Simulation summary

[transition-state theory on r²SCAN+rVV10] amorphous SiO2 with 4.1×10¹⁴ OH/cm², reaction O-[C3H9Si]* + Ru(EtCp)2 → O-Ru(EtCp)* + [C3H9Si]EtCp (Ru(EtCp)2 = bis(ethylcyclopentadienyl)ruthenium) at a full inhibitor layer of hexamethyldisilazane (bound by SiMe3(NHSiMe3) + H* → SiC3H9* + SiC3H11N; 2.8 per nm²), cell footprint 1.45 nm², gas pressure set to 10 Pa (remark: not checked against measurements; from a constrained structure, not a true saddle; one patch of a glass that a learned potential made; the final products' energy is unknown; the slab has a lower form; with estimated vibrations): log10 of the net rate per site in s⁻¹ at 150 °C, for this reaction in the absence of competing ones = -47.1, log10 of the net rate per site in s⁻¹ at 250 °C, for this reaction in the absence of competing ones = -38.8, log10 of the net rate per site in s⁻¹ at 350 °C, for this reaction in the absence of competing ones = -33.0